DFT results

Formula	System	Theory	Remark	net atomic charge on the attacked Si (Bader) [e]	Bader charge q(O) of the leaving atom [e]	AIM charge on the fluorine atom from the reactant molecule [e]	Bader charge q(H) of the transferred atom [e]
Si₂₇C₁₈O₄₅H₅₄ model of organosilicate glass (SiCOH) with a methyl-to-silicon ratio of 2:3	reaction Si-O + HF → Si-F + H-O of one molecule with one Si-O bond, with the unreacted molecule next to a single site chosen for low TS energy (bond length 1.64 Å, attacked Si bound to 3 O and 1 C, leaving O bound to 2 Si at 127° to the bond)	r²SCAN+rVV10	the glass is a bond-switching model	3.13	-1.62	-0.80	0.75